How well do first-principles methods describe VTe2 (P-3m1)?

Lattice constant a
- calculated, r2SCAN+rVV10: 3.706 Å
- calculated, PBE: 3.605 Å
- calculated, rVV10: 3.752 Å
- expt.: 3.689 Å (CdI2 type)

Lattice constant c
- calculated, PBE: 7.329 Å
- calculated, r2SCAN+rVV10: 6.526 Å
- calculated, rVV10: 6.542 Å
- expt.: 6.405 Å (CdI2 type)